Within AM05, SiSO (space group I2₁2₁2₁) (remark: doubtful: it includes the strain energy of another functional's geometry) is found to have an energy of mixing from SiS2 and SiO2 in the I-42d structure of 100.1 meV/atom.